formula, case, theory, remark, "initial-state part of the N 1s shift (relative to N bonded to 2 C and W in gaseous W(NtBu)2(NMe2)2, after adding the adsorbate-free surface's work function) [eV]"
"TaN(100) (cubic, clean, distorted)", "N atom (in C12H30N4W; bonded to 2 C and W) of reacted W(NtBu)2(NMe2)2 (split into C10H24N3W (on N and Ta) and C2H6N (on Ta)), surface coverage 0.65 nm⁻²", r²SCAN ΔSCF on r²SCAN+rVV10 geometries, "not checked against measurements; the thin slab distorts; the surface is metastable, as it has a lower form; the slab is probably too thin, so it may be 0.4 eV off; other products may be lower", 0.56